Simulation summary

Task: estimate the B2GP-PLYP-D3(BJ)//ωB97X-D3(BJ) result for the gas-phase dissociation IrI(CO)2 → Ir(CO)2 + I (remark: not checked against measurements; includes a large, rough spin-orbit shift).
Answer: bond dissociation energy D_0 2.95 eV

Task: estimate the B2GP-PLYP-D3(BJ)//ωB97X-D3(BJ) result for the unimolecular decomposition of InH(OH)(g) to In(OH)(g) and H(g) (remark: not checked against measurements).
Answer: bond dissociation energy D_0 0.73 eV

Q: What does r2SCAN-D4//ωB97X-D3(BJ) give for the gas-phase dissociation In(NMe3) → In + NMe3 (remark: not checked against measurements)?
A: The bond dissociation energy D_0 is 0.44 eV.

Q: What does PBE0-D3(BJ)//ωB97X-D3(BJ) give for cleavage of the GaH3–PH3 bond in gas-phase GaH3(PH3) (remark: not checked against measurements)?
A: The bond dissociation energy D_0 is 0.55 eV.

Task: estimate the B2GP-PLYP-D3(BJ)//ωB97X-D3(BJ) result for the unimolecular decomposition of ScCl2I(g) to ScClI(g) and Cl(g) (remark: not checked against measurements).
Answer: bond dissociation energy D_0 5.22 eV

Q: What does r2SCAN-D4//ωB97X-D3(BJ) give for the unimolecular decomposition of IrF(CO)3(g) to Ir(CO)3(g) and F(g) (remark: not checked against measurements)?
A: The bond dissociation energy D_0 is 4.66 eV.

Task: estimate the B2GP-PLYP-D3(BJ)//ωB97X-D3(BJ) result for the gas-phase dissociation SnBrI → SnBr + I (remark: not checked against measurements).
Answer: bond dissociation energy D_0 2.75 eV

Q: What does PBE0-D3(BJ)//ωB97X-D3(BJ) give for the gas-phase dissociation PMe2(SMe) → PMe(SMe) + CH3 (remark: not checked against measurements)?
A: The bond dissociation energy D_0 is 2.80 eV.

Q: What does r2SCAN-D4//ωB97X-D3(BJ) give for the gas-phase dissociation TiCl2(NEt2) → TiCl2 + NEt2 (remark: not checked against measurements)?
A: The bond dissociation energy D_0 is 3.45 eV.

Q: What does ωB97M-V//ωB97X-D3(BJ) give for the gas-phase dissociation SiF2(NH2)2 → SiF(NH2)2 + F (remark: not checked against measurements)?
A: The bond dissociation energy D_0 is 7.11 eV.

Q: What does CCSD(T)//ωB97X-D3(BJ) give for cleavage of the RuI–CO bond in gas-phase RuI(CO) (remark: not checked against measurements; a ground state's spin is unsure)?
A: The bond dissociation energy D_0 is 1.87 eV.

Q: What does B2GP-PLYP-D3(BJ)//ωB97X-D3(BJ) give for the gas-phase dissociation PtMe2(cod) → PtMe2 + cod (cod: 1,5-cyclooctadiene) (remark: not checked against measurements)?
A: The bond dissociation energy D_0 is 2.69 eV.

Task: estimate the B2GP-PLYP-D3(BJ)//ωB97X-D3(BJ) result for the gas-phase dissociation [InH3]2 → InH3 + InH3 (remark: not checked against measurements).
Answer: bond dissociation energy D_0 1.02 eV

Q: What does ωB97M-V//ωB97X-D3(BJ) give for the gas-phase dissociation SiMe2(SiMe3) → SiMe(SiMe3) + CH3 (remark: not checked against measurements)?
A: The bond dissociation energy D_0 is 2.84 eV.

Task: estimate the CCSD(T)//ωB97X-D3(BJ) result for the gas-phase dissociation InH(NMe3) → InH + NMe3 (remark: not checked against measurements).
Answer: bond dissociation energy D_0 0.56 eV

Task: estimate the CCSD(T)//ωB97X-D3(BJ) result for cleavage of the Bi(SiH3)2–SiH3 bond in gas-phase Bi(SiH3)3 (remark: not checked against measurements).
Answer: bond dissociation energy D_0 2.21 eV

Q: What does r2SCAN-D4//ωB97X-D3(BJ) give for the gas-phase dissociation TiCl → Ti + Cl (remark: not checked against measurements; a ground state's spin is unsure)?
A: The bond dissociation energy D_0 is 5.15 eV.

Task: estimate the PBE0-D3(BJ)//ωB97X-D3(BJ) result for the gas-phase dissociation Zr(SiCl3)Cl3 → ZrCl3 + SiCl3 (remark: not checked against measurements).
Answer: bond dissociation energy D_0 2.42 eV

Q: What does r2SCAN-D4//ωB97X-D3(BJ) give for the gas-phase dissociation IrCp(CO)(PH3) → IrCp(CO) + PH3 (remark: not checked against measurements; a ground state's spin is unsure)?
A: The bond dissociation energy D_0 is 2.45 eV.

Task: estimate the PBE0-D3(BJ)//ωB97X-D3(BJ) result for the gas-phase dissociation Al(NEt2) → Al + NEt2 (remark: not checked against measurements).
Answer: bond dissociation energy D_0 3.55 eV

Q: What does B2GP-PLYP-D3(BJ)//ωB97X-D3(BJ) give for the unimolecular decomposition of MoCl2Br3(g) to MoCl2Br2(g) and Br(g) (remark: not checked against measurements)?
A: The bond dissociation energy D_0 is 1.51 eV.

Task: estimate the ωB97M-V//ωB97X-D3(BJ) result for cleavage of the AlH2–NCO bond in gas-phase AlH2(NCO) (remark: not checked against measurements).
Answer: bond dissociation energy D_0 5.38 eV

Task: estimate the CCSD(T)//ωB97X-D3(BJ) result for the gas-phase dissociation BH2(NHMe) → BH2 + NHMe (remark: not checked against measurements).
Answer: bond dissociation energy D_0 5.85 eV

Q: What does B2GP-PLYP-D3(BJ)//ωB97X-D3(BJ) give for the gas-phase dissociation TaF4(OSiMe3) → TaF4 + OSiMe3 (remark: not checked against measurements)?
A: The bond dissociation energy D_0 is 5.68 eV.

Task: estimate the ωB97M-V//ωB97X-D3(BJ) result for the gas-phase dissociation SnH2(thf) → SnH2 + THF (thf: tetrahydrofuran) (remark: not checked against measurements).
Answer: bond dissociation energy D_0 0.71 eV

Q: What does ωB97M-V//ωB97X-D3(BJ) give for cleavage of the Ru(CO)2–NH3 bond in gas-phase Ru(CO)2(NH3) (remark: not checked against measurements)?
A: The bond dissociation energy D_0 is 1.36 eV.

Q: What does PBE0-D3(BJ)//ωB97X-D3(BJ) give for cleavage of the AlH–AsH3 bond in gas-phase AlH(AsH3) (remark: not checked against measurements; the neutral has a lower form)?
A: The bond dissociation energy D_0 is 0.28 eV.

Q: What does ωB97M-V//ωB97X-D3(BJ) give for NH2–NH2 bond cleavage in gas-phase N2H4 (parent molecule: hydrazine) (remark: not checked against measurements)?
A: The bond dissociation energy D_0 is 2.78 eV.

Q: What does ωB97M-V//ωB97X-D3(BJ) give for the unimolecular decomposition of MoCl2I(g) to MoClI(g) and Cl(g) (remark: not checked against measurements)?
A: The bond dissociation energy D_0 is 3.87 eV.

Q: What does PBE0-D3(BJ)//ωB97X-D3(BJ) give for the gas-phase dissociation Ir(acac)(CO) → Ir(acac) + CO (acac: acetylacetonato) (remark: not checked against measurements)?
A: The bond dissociation energy D_0 is 3.26 eV.

Task: estimate the r2SCAN-D4//ωB97X-D3(BJ) result for the gas-phase dissociation NiPr2 → NiPr + iPr (parent molecule: diisopropylaminyl radical) (remark: not checked against measurements).
Answer: bond dissociation energy D_0 2.84 eV

Q: What does CCSD(T)//ωB97X-D3(BJ) give for the gas-phase dissociation AlHPh → AlPh + H (remark: not checked against measurements)?
A: The bond dissociation energy D_0 is 1.95 eV.